Formula, System, Functional, Remark, Result
N replacing O near the interface of an amorphous HfO2 layer on amorphous In3GaZn2O8, "6.4 Å into the amorphous In3GaZn2O8 from interface 1, at a site bonded to 1 Ga + 2 In + 1 Zn, Fermi level at the VBM of amorphous In3GaZn2O8, against N2 molecules and O2 molecules", r2SCAN meta-GGA, one site in one model; includes a wider rearrangement of the stack; not converged with the cell's size; its depth differs with its charge; not checked against measurements, defect formation energy E_f for q = +5 1.97 eV; defect formation energy E_f for q = +4 2.24 eV
"substrate-free Hf0.5Zr0.5O2 film 6 cation layers thick, cut parallel to the (001) plane of the antipolar Pbca crystal", "Miller indices referred to a 10.0 × 5.2 × 5.1 Å cell, Hf and Zr alternating plane by plane, unpassivated, 1 Sr on Hf sites and 1 O vacancy per 53 Å² surface cell, dopants in the central layers", PBEsol on r2SCAN+rVV10 geometries, not checked against measurements; the doped film is only metastable; includes a rearrangement of a face, "E_sol (from rock-salt SrO, releasing m-HfO2) 0.742 eV per Sr; absolute change in vacuum-level offset upon doping 0.25 eV"